Calculated properties

| Formula | Space group | Theory | Remark | Highest optical phonon frequency at Γ [cm^-1] |
|---|---|---|---|---|
| tetragonal Ba4CaO5 | I4/m, No. 87 | PBEsol | without LO-TO splitting | 326 |
| GdCdAsO | P4/nmm | MACE-MPA-0 (machine-learned potential) | without LO-TO splitting | 390 |
| In2Al2PSb3 | P-4m2 | PBEsol | without LO-TO splitting | 332 |
| monoclinic PtFeP2 | P2_1/m, No. 11 | PET-OMat-S (machine-learned potential) | without LO-TO splitting | 421 |